First-principles data

We ran PBEsol on La3YO6 in P3m1, #156 (remark: doubtful) and found that its mean electron mass is 1.68 m_e.
We ran PBE on AlGaZnO4 in R3m, #160 ([11-20] axis strained by +3%, remaining dimensions unchanged) and found that its mean electron mass is 0.24 m_e.